[PBEsol] SrGaSn in P6_3/mmc: crystal density = 5.58 g/cm³, energy relative to the most stable decomposition products = -7 meV atom⁻¹, total DOS at the Fermi energy = 0.17 per eV per atom
[r²SCAN] CoRu3 in P6_3/mmc: bulk modulus = 289 GPa
[r²SCAN] Nb5W3 in R-3m: magnetization M = 0.00 μB/atom
[HSEsol] Zn14AuGaTi16O48 in R3: volume per atom = 10.0 Å³ per atom
[HSE06] Rb12O5F2 in C2/m: calculated minimum direct band gap = 2.11 eV
[r²SCAN] CoAl3 in P6_3/mmc: E_f = -0.37 eV per atom; vs lab value: CoAl3 (phase not stated): formation enthalpy -36.4 kcal/mol (298 K)
[r2SCAN+rVV10] Cu16Mg7PdGe8Te32 in I-42m, (101) face: surface energy = 0.58 J m⁻²
[r2SCAN+rVV10] Cu2ZnGeTe3Se in Cm: shear elastic modulus = 27 GPa, modulus of elasticity = 71 GPa
[r²SCAN] CaCu in Cmcm: magnetization M = 0.00 μB/atom
[r2SCAN+rVV10] Ga5As3Te3 in Cm, neutral missing Ga atom, gallium-rich environment: formation energy = 2.09 eV
[r²SCAN] MnPtZn2 in Pmmn, (012) face: surface energy = 1.37 J m⁻²
[r²SCAN] SmFe2Co2B in Cmm2 (remark: 4f moments left out): maximum local magnetic moment = 2.90 Bohr magnetons, saturation magnetisation μ_0M_s = 0.00 T, absolute spin polarisation at the Fermi level = 0.00 %, E(lowest non-FM order) − E(FM) = -14 meV per magnetic atom; vs lab value: SmFe2Co2B (CeCo4B type, P6/mmm): saturation magnetisation 0.891 T (4.2 K)
[r2SCAN+rVV10] Ag2PbHgSe2S2 in C2, (100) face: work function = 5.43 eV
[r²SCAN] In2TeSe2 in Cc: crystal density = 5.31 g/cm³, energy relative to the most stable decomposition products = 16 meV atom⁻¹, cohesion energy = 3.03 eV per atom
[r2SCAN+rVV10] Y9In3N2 in P-3m1: shear elastic modulus = 45 GPa, modulus of elasticity = 113 GPa
[r2SCAN+rVV10] cubic perovskite BaMoO3 in Pm-3m, (211) surface: work function = 3.35 eV
[r²SCAN] Ca2Ga3 in Immm: calculated energy gap = 0.00 eV
[the study of adsorption in HSE06+D4 (starting from r2SCAN's structures)] Pd5GaP in P4/mmm, (112) face: hydrogen adsorption energy E_ads at the HSE06-D4 level = -0.87 eV
[derived from a search for surface states (r2SCAN)] scheelite-type calcium molybdate in I4_1/a: surface-to-bulk band gap ratio (semilocal DFT) = 96 %
[HSE06] barium indium tantalate in Fm-3m: volume per atom = 14.2 Å³ per atom
[B3LYP] MgZn15Be16Se32 in I-4: volume per atom = 20.7 Å³ per atom
[r²SCAN] ScInS3 in Cmc2_1: volume per atom = 24.1 Å³ per atom
[r²SCAN] D022-TiGa3, (112) face (remark: on (112), C next to Ga, O to Ti): kinetic barrier to dissociative adsorption of CO2 gas with the r2SCAN meta-GGA = 0.059 eV, r²SCAN barrier height ΔE‡ for dissociating adsorbed CO2 = 0.53 eV, E_TS(CO2 dissociation, r²SCAN) = 0.06 eV, r2SCAN dissociative adsorption energy of CO2 (adjacent fragments) = -0.07 eV
[r²SCAN] rubidium pentafluoroaluminate in P4/mmm: magnetization M = 0.00 μB/atom